DFT results

[r2SCAN] Hf3Zr3RuBi2 (P-62m): crystal density = 11.03 g cm⁻³, decomposition energy ΔE_d (compound minus competing phases) = 24 meV atom⁻¹, cohesive energy = 5.65 eV per atom, density of states at the Fermi level = 0.91 per eV per atom